DFT results

## CuAu-ordered GaAlAs2 in P-4m2, no. 115, point defect Li_{i}, atomically ordered alloy, each species in equilibrium with its pure elemental phase
r²SCAN with HSE06 band edges results
remark: a lower state may be missing; not checked against measurements
formation energy with Fermi level in mid gap: -0.42 eV
most stable charge with Fermi level in mid gap: 1 e

## bixbyite indium oxide in Ia-3, no. 206, point defect Nb_{In}, substitutional on Wyckoff site 24d with 6 oxygen atoms around it at a mean 2.19 Å, each species in equilibrium with its pure element
DFT-HSE06 results
remark: a hybrid suits this metal reservoir poorly; not checked against measurements
formation energy with Fermi level in mid gap: -5.79 eV
most stable charge with Fermi level in mid gap: 2 e
formation energy with Fermi level at valence band top (charge +2): -8.39 eV

## ferroelectric lithium tantalate in R3c, no. 161, point defect Sn_{Li}, chemical potentials referenced to the elemental phases
rev-vdW-DF2 with HSE06 band edges results
remark: not checked against measurements
formation energy with Fermi level in mid gap: 1.38 eV
most stable charge with Fermi level in mid gap: 3 e

## beta-silicon carbide, point defect Cl_{C}, chemical potentials referenced to the elemental phases
r²SCAN with HSE06 band edges results
remark: not converged with the cell's size; an unsure finite-size correction; not checked against measurements
formation energy with Fermi level in mid gap: 3.24 eV
most stable charge with Fermi level in mid gap: 3 e

## molybdenite (molybdenum disulfide) in P6_3/mmc, no. 194, point defect Ag_{i}, chemical potentials referenced to the elemental phases
rev-vdW-DF2 with HSE06 band edges results
remark: a lower state may be missing; not checked against measurements
formation energy with Fermi level in mid gap: 1.91 eV
most stable charge with Fermi level in mid gap: 1 e

## triclinic HZO in P-1, no. 2, point defect Pb_{Hf}, atomically ordered alloy, each species in equilibrium with its pure elemental phase
r²SCAN with HSE06 band edges results
remark: not checked against measurements
formation energy with Fermi level in mid gap: 8.96 eV
most stable charge with Fermi level in mid gap: 0.00 e

## ceria (CeO2) in Fm-3m, Si on O's site, with the pure elements as reservoirs
rev-vdW-DF2 with HSE06 band edges results
remark: an unsure finite-size correction; not checked against measurements
formation energy with Fermi level in mid gap: -0.30 eV
most stable charge with Fermi level in mid gap: 6 e

## cubic diamond (carbon), point defect Pd_{i}, chemical potentials referenced to the elemental phases
rev-vdW-DF2 with HSE06 band edges results
remark: a lower state may be missing; not converged with the cell's size; not checked against measurements
formation energy with Fermi level in mid gap: 21.21 eV
most stable charge with Fermi level in mid gap: 0.00 e

## 2H-tungsten diselenide in P6_3/mmc, no. 194, point defect Re_{W}, chemical potentials referenced to the elemental phases
r²SCAN+rVV10 with HSE06 band edges results
remark: not checked against measurements
formation energy with Fermi level in mid gap: 1.22 eV
most stable charge with Fermi level in mid gap: 1 e

## rhombohedral lanthanum aluminate, point defect H_{O}, chemical potentials referenced to the elemental phases
DFT-HSE06 results
remark: not checked against measurements
formation energy with Fermi level in mid gap: 3.81 eV
most stable charge with Fermi level in mid gap: 1 e
formation energy with Fermi level at valence band top (charge +1): 1.10 eV

## 2H-tungsten disulfide in P6_3/mmc, no. 194, point defect Hf_{W}, chemical potentials referenced to the elemental phases
rev-vdW-DF2 with HSE06 band edges results
remark: not checked against measurements
formation energy with Fermi level in mid gap: -1.24 eV
most stable charge with Fermi level in mid gap: -2 e

## zinc-blende ZnTe, point defect Sn_{Te}, chemical potentials referenced to the elemental phases
rev-vdW-DF2 with HSE06 band edges results
remark: not checked against measurements
formation energy with Fermi level in mid gap: 2.44 eV
most stable charge with Fermi level in mid gap: -1 e

## ferroelectric lithium niobate, point defect Al_{Li}, chemical potentials referenced to the elemental phases
DFT-HSE06 results
remark: not checked against measurements
formation energy with Fermi level in mid gap: -3.31 eV
most stable charge with Fermi level in mid gap: 2 e
formation energy with Fermi level at valence band top (charge +2): -8.54 eV
formation energy with Fermi level at valence band top (charge +1): -3.95 eV

## monoclinic YAl3N4 in Cm, no. 8, point defect Sb_{Y}, atomically ordered alloy, each species in equilibrium with its pure elemental phase
DFT-HSE06 results
remark: a hybrid suits this metal reservoir poorly; not checked against measurements
formation energy with Fermi level in mid gap: 3.50 eV
most stable charge with Fermi level in mid gap: 2 e
formation energy with Fermi level at valence band top (charge +2): -0.24 eV
formation energy with Fermi level at valence band top (charge +1): 2.38 eV
formation energy with Fermi level at valence band top (charge 0): 5.12 eV

## zinc-blende GeSi, point defect Sn_{Ge}, chemical potentials referenced to the elemental phases
rev-vdW-DF2 with HSE06 band edges results
remark: not checked against measurements
formation energy with Fermi level in mid gap: 0.61 eV
most stable charge with Fermi level in mid gap: 0.00 e

## zinc-blende AlAs in F-43m, Ni on Al's site, with the pure elements as reservoirs
r²SCAN with HSE06 band edges results
remark: not checked against measurements
formation energy with Fermi level in mid gap: 2.17 eV
most stable charge with Fermi level in mid gap: -1 e

## cubic Y2O3 in Ia-3, interstitial K, with the pure elements as reservoirs
rev-vdW-DF2 with HSE06 band edges results
remark: a lower state may be missing; not checked against measurements
formation energy with Fermi level in mid gap: 2.34 eV
most stable charge with Fermi level in mid gap: 1 e

## GaAl7N8 in Cm, Pt on Al's site, an ordered alloy, on the 2a site with 4 N neighbours at a mean 1.90 Å, with the pure elements as reservoirs
rev-vdW-DF2 with HSE06 band edges results
remark: not checked against measurements
formation energy with Fermi level in mid gap: 7.76 eV
most stable charge with Fermi level in mid gap: 0.00 e

## sinoite (disilicon dinitride oxide), point defect Be_{Si}, chemical potentials referenced to the elemental phases
rev-vdW-DF2 with HSE06 band edges results
remark: an unsure finite-size correction; not checked against measurements
formation energy with Fermi level in mid gap: 1.38 eV
most stable charge with Fermi level in mid gap: -2 e

## baddeleyite-type hafnium oxide, point defect Se_{O}, 4e lattice site, 3 Hf and 1 O in the nearest-neighbour shell, mean separation 2.19 Å, formation energies referenced to the elements in their standard phases
DFT-HSE06 results
remark: not checked against measurements
formation energy with Fermi level in mid gap: 6.60 eV
most stable charge with Fermi level in mid gap: 0.00 e
formation energy with Fermi level at valence band top (charge +4): -1.08 eV
formation energy with Fermi level at valence band top (charge +2): 2.08 eV
formation energy with Fermi level at valence band top (charge 0): 6.60 eV
formation energy with Fermi level at valence band top (charge -2): 17.92 eV

## rhombohedral aluminum fluoride, point defect Cu_{i}, chemical potentials referenced to the elemental phases
DFT-HSE06 results
remark: a lower state may be missing; not checked against measurements
formation energy with Fermi level in mid gap: 2.05 eV
most stable charge with Fermi level in mid gap: 1 e
formation energy with Fermi level at valence band top (charge +2): -6.18 eV
formation energy with Fermi level at valence band top (charge +1): -3.21 eV
formation energy with Fermi level at valence band top (charge 0): 5.83 eV
formation energy with Fermi level at valence band top (charge -1): 15.12 eV

## trigonal yttrium oxyfluoride, point defect N_{i}, chemical potentials referenced to the elemental phases
DFT-HSE06 results
remark: a lower state may be missing; not checked against measurements
formation energy with Fermi level in mid gap: 4.43 eV
most stable charge with Fermi level in mid gap: -1 e
formation energy with Fermi level at valence band top (charge +3): -1.14 eV
formation energy with Fermi level at valence band top (charge +2): -0.12 eV
formation energy with Fermi level at valence band top (charge +1): 1.99 eV
formation energy with Fermi level at valence band top (charge -1): 7.75 eV

## alpha-quartz silica, Si-site vanadium, chemical potentials referenced to the elemental phases
r²SCAN with HSE06 band edges results
remark: not checked against measurements
formation energy with Fermi level in mid gap: 2.15 eV
most stable charge with Fermi level in mid gap: 0.00 e

## rutile (titanium dioxide), point defect Cr_{Ti}, chemical potentials referenced to the elemental phases
rev-vdW-DF2 with HSE06 band edges results
remark: not checked against measurements
formation energy with Fermi level in mid gap: 3.75 eV
most stable charge with Fermi level in mid gap: -1 e